- δ-Pd2Al3, substitutional W on the Pd site, 1 out of 18: optB86b-vdW (remark: doubtful: it includes the strain energy of another functional's geometry) substitution energy 3.44 eV
- BeZn2TeSe2 (Cm): r2SCAN volume 22.7 Å3/atom
- Na2LiScCl6 (R3), substitutional Cd on the Na site (site 2 of 2), 1 out of 6: r2SCAN net magnetic moment of the simulation cell (spin only) 1 μB, maximum spin magnetic moment on a single atom 0.422 μB
- LaSeO3F(010) surface (P21/m), d_slab = 11.1 Å: r2SCAN (remark: doubtful: the cells may differ in a second way, such as a distortion that only some of them made, so their differences needn't come from the stated change) ionization energy 6.64 eV